Computed values

compound & symmetry & system & functional & result \\
\hline
Sr2RuNbO6 & P21/c & wavelength: 633, thickness: 10 & r2SCAN & contrast of the reflectance between polarisations at 633 nm 1 points; mean absorption of a small sphere in water from 400 to 700 nm 11.3 μm² per μm³; mean absorption of a small sphere in water from 700 to 1350 nm 0.78 μm² per μm³; mean ε2 of the transitions between bands from 800 to 2500 nm 0.2 \\
CaTiO$_3$ & R$\bar{3}$ & - & HSE06 & net magnetic moment 0.00 μB/atom \\
Sr$_4$AsI$_5$ & C2/m & - & HSE06 & calculated band gap 2.71 eV \\
CsLaCdTe$_3$ & Cmcm & - & r2SCAN+rVV10 & lattice thermal conductivity in its best direction at 300 K by the Boltzmann equation in r2SCAN 1.35 W/(m K) \\